Calculated properties

Task: estimate the rev-vdW-DF2//r2SCAN+rVV10 result for tris(cyclopentadienyl)lanthanum adsorbed on a full inhibitor layer of butanethiol (bound by BuSH → C4H9S* + ½ H2; 5.6 per nm²) on bare TiN(100) slab (cell footprint 1.78 nm²) (remark: not checked against measurements; the reference layer relaxed to a lower form).
Answer: molecular adsorption energy (negative if bound) -0.62 eV

Q: What does optB88-vdW//r2SCAN+rVV10 give for H2 adsorbed on AlN(0001), with NH2 on three in four of the top Al atoms and NH3 on the rest, carrying the product of N-H* + Ru(acac)2(CO)2 → N-Ru(acac)(CO)2* + Hacac (cell footprint 1.00 nm²) (remark: not checked against measurements; the polar slab has an unscreened field; the precursor's own reaction is doubtful)?
A: The molecular adsorption energy (negative if bound) is -0.11 eV.

Task: estimate the rev-vdW-DF2//r2SCAN+rVV10 result for Mo(CO)6 adsorbed on aminated monoclinic HfO2(001), with 3.8 bridging NH2 and 3.8 bridging OH per nm² (1.06 nm² cell) (remark: not checked against measurements; the slab has a lower form).
Answer: molecular adsorption energy (negative if bound) -0.43 eV

Q: What does HSE06-D3(BJ)//r2SCAN+rVV10 give for H2 adsorbed on a full inhibitor layer of bis(dimethylamino)dimethylsilane (bound by SiMe2(NMe2)2 + H* → SiC4H12N* + C2H7N; 2.8 per nm²) on wurtzite CoO(0001) with 5.7 bridging OH per nm² (a model of cobalt's native oxide) (1.40 nm² cell) (remark: r2SCAN+rVV10 missed its lab check on layers' densities and losses)?
A: The molecular adsorption energy (negative if bound) is -0.07 eV.